Computed values

1. Cs4BiNbBr12 [R-3m]: PBEsol reciprocal of the direction-averaged inverse hole effective mass 2.563 mₑ
2. PbSi9 [I-4, no. 82]: PBEsol reciprocal of the direction-averaged inverse hole effective mass 0.196 mₑ
3. Cd6S3Se2Te [Cm, no. 8], uniaxial [001] strain of -0.5%: PBEsol (remark: doubtful: the differences between the cells may be largely numerical noise or rounding) reciprocal of the direction-averaged inverse hole effective mass 0.225 mₑ
4. Zn2MgO3 [P3m1, no. 156], pressurized to 12 GPa: r²SCAN (remark: doubtful) reciprocal of the direction-averaged inverse hole effective mass 0.770 mₑ
5. ordered SnGe0.5Si1.5N4 [Pm, no. 6], +2.25% (001) biaxial strain, out-of-plane dimension fixed: revPBE+D3(BJ) reciprocal of the direction-averaged inverse hole effective mass 1.933 mₑ
6. AgKO [I4/mmm, no. 139], sheared by +3% between the [110] and [001] axes: PBEsol (remark: doubtful) reciprocal of the direction-averaged inverse hole effective mass 3.025 mₑ
7. hexagonal perovskite cesium magnesium trichloride, (0001)-plane biaxial strain: -0.5%: r²SCAN reciprocal of the direction-averaged inverse hole effective mass 2.271 mₑ
8. ordered In0.5Ga0.5S0.375Se0.625 [P3m1, no. 156], sheared by +6.75% between the [1-100] and [0001] axes: PBE+D3(BJ) (remark: doubtful: the cell's symmetry or starting geometry may have kept it from a lower structure) reciprocal of the direction-averaged inverse hole effective mass 0.305 mₑ, E(ε) − E(0) 1.993 meV atom⁻¹, shear stress τ 0.025 GPa
9. Ge2SnN4 [P2_1/m, no. 11]: PBE (remark: doubtful) reciprocal of the direction-averaged inverse hole effective mass 5.965 mₑ
10. gallium antimonate (GaSbO4) [P3_121, no. 152]: LDA (remark: doubtful) reciprocal of the direction-averaged inverse hole effective mass 6.406 mₑ
11. PbHfSr2O6 [P4/mmm, no. 123]: TPSS (remark: doubtful: the pseudopotential, basis or grid may have caused an error) reciprocal of the direction-averaged inverse hole effective mass 0.817 mₑ
12. ordered Ge0.2Si0.8 [R3m, no. 160], uniaxial [0001] strain of +2%: LDA reciprocal of the direction-averaged inverse hole effective mass 0.190 mₑ
13. STO (SrTiO3) [P6_3/mmc, no. 194], (0001)-plane biaxial strain: +3.6%: PBE reciprocal of the direction-averaged inverse hole effective mass 1.588 mₑ, E(ε) − E(0) 27.48 meV atom⁻¹, average in-plane normal stress (+ tensile, − compressive) 9.470 GPa
14. ordered GaTe0.5Se0.25S0.25 [P3m1, no. 156]: PBEsol+D3 reciprocal of the direction-averaged inverse hole effective mass 0.257 mₑ
15. tetragonal barium peroxide, uniaxial [100] strain of +2%: optB88-vdW reciprocal of the direction-averaged inverse hole effective mass 2.974 mₑ, E(ε) − E(0) 2.128 meV atom⁻¹, longitudinal stress in uniaxial tension (+) or compression (−) 2.002 GPa
16. boron nitride (BN) [P6_3/mmc, no. 194], +1% (0001) biaxial strain, out-of-plane dimension fixed: LDA (remark: doubtful) reciprocal of the direction-averaged inverse hole effective mass 1.099 mₑ
17. ordered Cd0.75Zn0.25S [Cmmm, no. 65], constrained to the Cd3ZnSe4 lattice: PBEsol (remark: doubtful: the gap is so narrow that the bands may be inverted) reciprocal of the direction-averaged inverse hole effective mass 0.670 mₑ
18. NaLa2FeO6 [R-3], +1% biaxial strain in the (11-20) plane: LAK reciprocal of the direction-averaged inverse hole effective mass 3.525 mₑ, maximum site-projected spin moment 2.700 μ_B
19. ordered Sn0.5Si0.5O2 [P2_1, no. 4], pressurized to 1.5 GPa: RPBE+D3 reciprocal of the direction-averaged inverse hole effective mass 4.416 mₑ
20. ordered Na0.5Li0.5NbO3 [R3, no. 146], +3.6% (0001) biaxial strain, out-of-plane dimension fixed: PBEsol (remark: doubtful) reciprocal of the direction-averaged inverse hole effective mass 2.750 mₑ
21. monoclinic rubidium tantalate, under uniaxial strain of +3.6% in the [010] direction, other dimensions fixed: PBEsol (remark: doubtful) reciprocal of the direction-averaged inverse hole effective mass 5.518 mₑ
22. TeMoO6 [I4/m, no. 87]: revPBE (remark: doubtful) reciprocal of the direction-averaged inverse hole effective mass 1.766 mₑ
23. InBN2 [Pmm2, no. 25]: r2SCAN+rVV10 (remark: doubtful) reciprocal of the direction-averaged inverse hole effective mass 0.383 mₑ
24. ZnCaMgO3 [P3m1, no. 156]: PBE (remark: doubtful) reciprocal of the direction-averaged inverse hole effective mass 1.004 mₑ